Compound, Space group, Case, Method, Result
NbVRu₂, P4/mmm, "(110)-oriented surface, 4.1 Å slab", HISS, electronic DOS in a window of about ±0.2 eV centered on the Fermi energy 0.918 states/eV per atom
Ca₂CuO₂Cl₂, I4/mmm, "(100)-oriented surface, 5.7 Å slab", HSE06 hybrid DFT, electronic DOS in a window of about ±0.2 eV centered on the Fermi energy 0.065 states/eV per atom
Y₄CoPd, C2/c, "(010)-oriented surface, 13.1 Å slab", DFT (PBEsol), electronic DOS in a window of about ±0.2 eV centered on the Fermi energy 1.236 states/eV per atom
Ti4NO, I41md, "(100) surface, 10.4 Å film", HSE06 hybrid DFT, electronic DOS in a window of about ±0.2 eV centered on the Fermi energy 0.507 states/eV per atom
Sc₆IrAs₂, P6̄2m, -, r2SCAN+D3(BJ)-ATM+SOC, electronic DOS in a window of about ±0.2 eV centered on the Fermi energy 1.157 states/eV per atom
Sr₆RhSb₂, -, "(101̄0) surface slab, about 8 Å thick, orientation given in the ordered crystal's axes, with barium in place of the outermost strontium", DFT (PBEsol), electronic DOS in a window of about ±0.2 eV centered on the Fermi energy 0.623 states/eV per atom
Sc₃Zr, P6̄m2, "(112̄0)-oriented surface, 9.8 Å slab", rev-vdW-DF2, electronic DOS in a window of about ±0.2 eV centered on the Fermi energy 1.821 states/eV per atom
TiCuAl, P-6m2, "(11-20) surface, 10.5 Å film", HSEsol, electronic DOS in a window of about ±0.2 eV centered on the Fermi energy 0.627 states/eV per atom
LaCuAlSi2, I-4m2, -, DFT-LDA, electronic DOS in a window of about ±0.2 eV centered on the Fermi energy 0.430 states/eV per atom
Y₅Cu₄Ga, P4/mmm, -, HSE06 hybrid DFT, electronic DOS in a window of about ±0.2 eV centered on the Fermi energy 0.495 states/eV per atom
CoNiW₂P₄, P3̄m1, "(112̄0)-oriented surface, 8.2 Å slab", DFT (PBEsol), electronic DOS in a window of about ±0.2 eV centered on the Fermi energy 0.585 states/eV per atom
Pt₈Al, I4/mmm, "(100)-oriented surface, 16.5 Å slab", DFT-LDA, electronic DOS in a window of about ±0.2 eV centered on the Fermi energy 1.078 states/eV per atom
PtNi₃, R3̄m, "(112̄0)-oriented surface, 5.2 Å slab", DFT (PBEsol), electronic DOS in a window of about ±0.2 eV centered on the Fermi energy 1.878 states/eV per atom; spin polarization near the Fermi level -81.82 %; largest local spin magnetic moment μ_spin 0.841 μB
LiSr₂RuO₆, I4/m, -, r2SCAN meta-GGA, electronic DOS in a window of about ±0.2 eV centered on the Fermi energy 0.371 states/eV per atom; spin polarization near the Fermi level 93.85 %; largest local spin magnetic moment μ_spin 0.615 μB
Ti₆Ta₂Mo, P3̄, "(112̄0)-oriented surface, 3.9 Å slab", r2SCAN meta-GGA, electronic DOS in a window of about ±0.2 eV centered on the Fermi energy 1.214 states/eV per atom
Ta₂WMo₂, Fmm2, "(010)-oriented surface, 9.1 Å slab", optB88-vdW, electronic DOS in a window of about ±0.2 eV centered on the Fermi energy 0.796 states/eV per atom